Simulation summary

r²SCAN+rVV10 run on Cs₃Ho₂Br₉ (space group R-3c, no. 167) finished: electron effective mass = 3.70 m_e
HSE06 hybrid DFT run on C₁₅H₁₇F₂NO₂ (space group P2₁, no. 4) finished: calculated band gap = 3.76 eV
r²SCAN shifted to the HSE06 gap run on NaHg2AcF8 (space group P2/m) finished: onset of direct absorption at 1 per μm = 4.77 eV, calculated onset above band gap = 0.59 eV, onset of direct absorption at 10 per μm = 5.69 eV, direct absorption at 589 nm = 0.00 per μm, efficiency of an ideal solar cell 0.5 μm thick by direct absorption = 0.0 %
r2SCAN meta-GGA run on FeBe5 (space group F-43m) finished: interband ε2 (3 eV) = 14, interband ε2 (5 eV) = 9.9
r²SCAN+rVV10 run on K₂USb₂Se₆ (space group C2/m, no. 12) finished: electron mass (at 4° from a) = 15 m_e, electron mass (along b) = 18 m_e
r2SCAN meta-GGA run on Ag8In2Ga3 (space group P2/m) finished: width of hyperbolic range = 0.00 eV, mean interband ε2 from 800 to 2500 nm = 59
r2SCAN meta-GGA run on NaNiMnSe₃ (space group P2₁/m, no. 11) finished: formation energy = -0.74 eV/atom
r²SCAN+SOC run on Zr₆Co₅Cu (space group Immm, no. 71) finished: orbital moments (spins along a, Cu) = 0.006 μB, orbital moments (spins along c, Cu) = 0.006 μB
r²SCAN+rVV10 run on Hg₂InBr (space group Cmcm, no. 63) finished: field gradient Vzz (In) = -4.82 ×10²¹ V/m², field gradient's asymmetry (In) = 0.04, quadrupole coupling size (In) = 90.0 MHz, highest NQR line (In) = 15.0 MHz, field gradient Vzz (Br) = 0.88 ×10²¹ V/m², field gradient's asymmetry (Br) = 0.68
r²SCAN+SOC run on C7H14Br2O3 (space group Pmn21) finished: valence spin splitting = 0.00 meV, conduction spin splitting = 3 meV
r2SCAN meta-GGA run on Na₂BeGeAs₂ (space group P3m1, no. 156) finished: electron effective mass = 0.40 m_e
r2SCAN meta-GGA run on NiIr₂Pt (space group P4mm, no. 99) finished: sizes of spin moments (with spin-orbit coupling, Ni) = 0.54 μB